SrPbCu₂P₂ in P3̄m1 by r²SCAN -> lowest optical phonon at the zone centre (negative if imaginary) 50.91 cm⁻¹
Ag₅Li in Pmmm, in the unit cell of Ag₅Cu by r²SCAN -> lowest optical phonon at the zone centre (negative if imaginary) 43.95 cm⁻¹
Hg₄Se₃Te in R3m, in the unit cell of Cd₄Se₃Te by GGA-PBEsol -> lowest optical phonon at the zone centre (negative if imaginary) 15.53 cm⁻¹
LuCuGa in P6₃/mmc by r²SCAN -> lowest optical phonon at the zone centre (negative if imaginary) 62.03 cm⁻¹